DFT results

| compound | space group | functional | remark | result |
|---|---|---|---|---|
| SnGeSi2O8 | Immm | MACE-MPA-0 (machine-learned potential) | - | V/N 9.6 Å3/atom |
| EuTe (europium monotelluride) | Fm$\bar{3}$m | LDA | doubtful | density of states within about 0.2 eV of the Fermi energy 0.704 states/eV per atom; near-E$_{F}$ spin polarization 81.33 % |